Simulation summary

Q: What does PBE give for Ba2 Fe1 Hg1 S4 (P4/mmm) ((110) biaxial strain, ε = -1%) (remark: doubtful: it includes the strain energy of another functional's geometry)?
A: The energy relative to the unstrained cell is 10.09 meV/atom.

Q: What does PET-OMAD-S (machine-learned potential) give for Mg1 Te2 Zn1 (P-4m2) ((110) biaxial strain, ε = +1.6%)?
A: The energy relative to the unstrained cell is 2.231 meV/atom and the mean in-plane stress, positive in tension is 0.725 GPa.

Q: What does PET-OMat-S (machine-learned potential) give for Hf1 O8 Ti2 Zr1 (Pmmm) ((001) biaxial strain, ε = -2%)?
A: The energy relative to the unstrained cell is 16.79 meV/atom and the mean in-plane stress, positive in tension is -11.86 GPa.

Task: estimate the MACE-MPA-0 (machine-learned potential) result for FeCoB2 (P21/m) (+3% uniaxial strain along [001]).
Answer: energy relative to the unstrained cell 4.828 meV/atom and uniaxial stress, positive in tension 6.423 GPa

Q: What does MACE-MPA-0 (machine-learned potential) give for Cr1 Nb1 Se2 (P-6m2) ((10-10) biaxial strain, ε = -1%) (remark: not the ground state)?
A: The energy relative to the unstrained cell is 2.949 meV/atom and the mean in-plane stress, positive in tension is -2.138 GPa.

Task: estimate the PET-OMat-S (machine-learned potential) result for S5 Se1 Zn6 (P-4m2) (+4.5% uniaxial deformation along [110], cell otherwise fixed).
Answer: energy relative to the unstrained cell 12.10 meV/atom and uniaxial stress, positive in tension 4.048 GPa

Task: estimate the PBEsol result for Mg1 O6 Pb2 Te1 (Fm-3m) ((001) biaxial strain, ε = +0.75%).
Answer: energy relative to the unstrained cell 1.038 meV/atom and mean in-plane stress, positive in tension 1.715 GPa

Task: estimate the r2SCAN result for Bi4 O4 Se1 Te1 (Cmmm) (+2% uniaxial deformation along [010], cell otherwise fixed).
Answer: energy relative to the unstrained cell 2.377 meV/atom and uniaxial stress, positive in tension 2.191 GPa

Task: estimate the PBEsol result for YAlO<sub>3</sub> (yttrium monoaluminate) (R-3c) ((0001) biaxial strain, ε = +1%).
Answer: energy relative to the unstrained cell 2.869 meV/atom and mean in-plane stress, positive in tension 4.832 GPa

Q: What does GFN1-xTB (tight binding) give for Al2 As1 P1 (Cm) (+0.5% uniaxial deformation along [100])?
A: The energy relative to the unstrained cell is 0.175 meV/atom and the uniaxial stress, positive in tension is 0.531 GPa.

Q: What does MACE-MPA-0 (machine-learned potential) give for Ge7 Si1 (P3m1) ((0001) biaxial strain, ε = +0.5%)?
A: The energy relative to the unstrained cell is 0.612 meV/atom and the mean in-plane stress, positive in tension is 0.840 GPa.

Task: estimate the PET-OMat-S+D3(BJ) (machine-learned potential) result for low cristobalite (silicon(IV) oxide) (shear strain of +2.25% between the [110] and [001] directions).
Answer: energy relative to the unstrained cell 1.551 meV/atom and shear stress 1.569 GPa

Task: estimate the PBEsol result for Ge5 N8 Si1 (Pm) (-1% uniaxial deformation along [010]).
Answer: energy relative to the unstrained cell 1.551 meV/atom and uniaxial stress, positive in tension -4.000 GPa

Task: estimate the PBEsol result for cubic potassium metatantalate ((001) biaxial strain, ε = -0.8%).
Answer: energy relative to the unstrained cell 2.853 meV/atom and mean in-plane stress, positive in tension -4.245 GPa

Task: estimate the MACE-MPA-0 (machine-learned potential) result for Ga4 Na9 (Cmcm) (+3% (001) biaxial strain, out-of-plane dimension fixed).
Answer: energy relative to the unstrained cell 5.610 meV/atom and mean in-plane stress, positive in tension 1.024 GPa

Q: What does MACE-MPA-0 (machine-learned potential) give for Pt1 Ru3 (R-3m) (-3% uniaxial deformation along [1-100])?
A: The energy relative to the unstrained cell is 20.12 meV/atom and the uniaxial stress, positive in tension is -14.87 GPa.

Q: What does PET-MAD-S 1.6 (machine-learned potential) give for Ga2AlN2P (P3m1) (+1.5% biaxial strain in the (0001) plane)?
A: The energy relative to the unstrained cell is 4.925 meV/atom and the mean in-plane stress, positive in tension is 3.755 GPa.

Q: What does PBEsol give for Al1 Ga1 O6 Sc2 (Cm) ((100) biaxial strain, ε = +3.6%)?
A: The energy relative to the unstrained cell is 15.62 meV/atom and the mean in-plane stress, positive in tension is 6.319 GPa.

Task: estimate the SevenNet-l3i5 (machine-learned potential) result for MnZnO2 (P3m1) (+3% biaxial strain in the (0001) plane, other dimensions held).
Answer: energy relative to the unstrained cell 14.93 meV/atom and mean in-plane stress, positive in tension 5.838 GPa

Task: estimate the PET-OMat-S (machine-learned potential) result for N8 Si6 Sr1 (Imm2) (-4.5% uniaxial deformation along [001], cell otherwise fixed).
Answer: energy relative to the unstrained cell 27.36 meV/atom and uniaxial stress, positive in tension -16.42 GPa

Task: estimate the PET-OMAD-S (machine-learned potential) result for RbLaTa2O7 (P4/mmm) (+3% biaxial strain in the (110) plane, other dimensions held).
Answer: energy relative to the unstrained cell 13.41 meV/atom and mean in-plane stress, positive in tension 4.281 GPa

Q: What does GFN1-xTB (tight binding) give for Bi4 S1 Se2 Te3 (Pm) (-2% uniaxial deformation along [001])?
A: The energy relative to the unstrained cell is 0.983 meV/atom and the uniaxial stress, positive in tension is -0.569 GPa.

Task: estimate the MACE-MPA-0 (machine-learned potential) result for C2 Nb2 Ta1 V1 (Cm) (+1.2% uniaxial deformation along [100]).
Answer: energy relative to the unstrained cell 0.904 meV/atom and uniaxial stress, positive in tension 1.923 GPa

Q: What does PBE give for Al1 Ga3 In2 N6 (Pm) ((001) biaxial strain, ε = +1.5%)?
A: The energy relative to the unstrained cell is 5.521 meV/atom and the mean in-plane stress, positive in tension is 4.598 GPa.